With r²SCAN+rVV10, we obtain for C16H10N2OS in P-1 a magnitude of C<sub>Q</sub>(S) of 32.7 MHz and a highest NQR transition frequency for S of 18.4 MHz. Calculations on Rb3CaMg2Br9 in P-3m1 with r²SCAN+rVV10 yield a magnitude of C<sub>Q</sub>(Mg) of 0.133 MHz and a highest NQR transition frequency for Mg of 0.040 MHz. With DFT-r2SCAN, we obtain for SrCoRuAs2 in I-4m2 a magnitude of C<sub>Q</sub>(Co) of 11.2 MHz, a highest NQR transition frequency for Co of 2.39 MHz, a principal component of the electric field gradient at the ruthenium site of 1.52 ×10²¹ V/m², a (V<sub>xx</sub> − V<sub>yy</sub>)/V<sub>zz</sub> at the Ru site of 0.00, a magnitude of C<sub>Q</sub>(Ru) of 17.0 MHz and a highest NQR transition frequency for Ru of 5.09 MHz. Calculations on CaZr2IrO8 in Cmmm with DFT-r2SCAN yield a magnitude of C<sub>Q</sub>(Zr) of 26.4 MHz and a highest NQR transition frequency for Zr of 7.62 MHz. With r²SCAN+U, we obtain for Bi<sub>2</sub>MgVO<sub>6</sub> in P2<sub>1</sub>/c, #14 a magnitude of C<sub>Q</sub>(Mg) of 6.69 MHz, a highest NQR transition frequency for Mg of 1.94 MHz, a principal component of the electric field gradient at the vanadium site of -1.60 ×10²¹ V/m², a (V<sub>xx</sub> − V<sub>yy</sub>)/V<sub>zz</sub> at the V site of 0.93, a magnitude of C<sub>Q</sub>(V) of 2.01 MHz and a highest NQR transition frequency for V of 0.391 MHz. Calculations on KCaAsCl<sub>6</sub> in P312, #149 with r²SCAN+rVV10 yield a magnitude of C<sub>Q</sub>(Ca) of 0.944 MHz, a highest NQR transition frequency for Ca of 0.202 MHz, a principal component of the electric field gradient at the arsenic site of -0.075 ×10²¹ V/m², a (V<sub>xx</sub> − V<sub>yy</sub>)/V<sub>zz</sub> at the As site of 0.00, a magnitude of C<sub>Q</sub>(As) of 0.567 MHz and a highest NQR transition frequency for As of 0.284 MHz. With DFT-r2SCAN, we obtain for Ba<sub>2</sub>MgAg<sub>3</sub>Al<sub>4</sub> in P-4m2, #115 a magnitude of C<sub>Q</sub>(Mg) of 2.67 MHz and a highest NQR transition frequency for Mg of 0.801 MHz. Calculations on C6H4O2NI in P21 with r²SCAN+rVV10 yield a magnitude of C<sub>Q</sub>(I) of 1811 MHz and a highest NQR transition frequency for I of 543 MHz. Calculations on Ba2Pd4CuSn3 in P-4m2 with DFT-r2SCAN yield a magnitude of C<sub>Q</sub>(Cu) of 11.2 MHz and a highest NQR transition frequency for Cu of 5.59 MHz. With DFT-r2SCAN, we obtain for CrGa<sub>2</sub> in P4/mmm, #123 a magnitude of C<sub>Q</sub>(Ga) of 57.7 MHz and a highest NQR transition frequency for Ga of 30.7 MHz. With DFT-r2SCAN, we obtain for KNa<sub>2</sub>ZnF<sub>6</sub> in P2<sub>1</sub>/c, #14 a magnitude of C<sub>Q</sub>(Na) of 2.18 MHz, a highest NQR transition frequency for Na of 1.25 MHz, a principal component of the electric field gradient at the zinc site of -10.1 ×10²¹ V/m², a (V<sub>xx</sub> − V<sub>yy</sub>)/V<sub>zz</sub> at the Zn site of 0.72, a magnitude of C<sub>Q</sub>(Zn) of 29.7 MHz and a highest NQR transition frequency for Zn of 8.21 MHz. Calculations on Sr<sub>2</sub>BiIn<sub>3</sub>O<sub>8</sub> in R3m, #160 with DFT-r2SCAN yield a magnitude of C<sub>Q</sub>(In) of 125 MHz and a highest NQR transition frequency for In of 20.0 MHz. Calculations on NaSr<sub>2</sub>LaSe<sub>4</sub> in P2/m, #10 with r²SCAN+rVV10 yield a magnitude of C<sub>Q</sub>(La) of 29.9 MHz and a highest NQR transition frequency for La of 6.34 MHz. With r²SCAN+rVV10, we obtain for Cs<sub>2</sub>BeGeSe<sub>4</sub> in Fddd, #70 a magnitude of C<sub>Q</sub>(Be) of 0.029 MHz, a highest NQR transition frequency for Be of 0.015 MHz, a principal component of the electric field gradient at the germanium site of 0.46 ×10²¹ V/m², a (V<sub>xx</sub> − V<sub>yy</sub>)/V<sub>zz</sub> at the Ge site of 0.27, a magnitude of C<sub>Q</sub>(Ge) of 2.18 MHz and a highest NQR transition frequency for Ge of 0.362 MHz. With DFT-r2SCAN, we obtain for Y<sub>2</sub>ScHfAs<sub>4</sub> in P2/m, #10 a magnitude of C<sub>Q</sub>(Hf) of 205 MHz and a highest NQR transition frequency for Hf of 42.7 MHz. Calculations on LaGaTe<sub>2</sub> in P2<sub>1</sub>/m, #11 with r²SCAN+rVV10 yield a magnitude of C<sub>Q</sub>(Ga) of 41.6 MHz and a highest NQR transition frequency for Ga of 21.1 MHz.